DFT results

Task: estimate the HSE result for GaPO2S2 (P1).
Answer: enthalpy of formation -1.33 eV atom⁻¹

Task: estimate the GGA-PBEsol result for Mg3Te2Cl2 (I213).
Answer: enthalpy of formation -1.23 eV atom⁻¹

Q: What does r²SCAN give for CsKBaMnBr6 (P3m1)?
A: The enthalpy of formation is -2.00 eV atom⁻¹.

Q: What does DFT-LDA give for LaPdP (I4_1md)?
A: The enthalpy of formation is -1.33 eV atom⁻¹.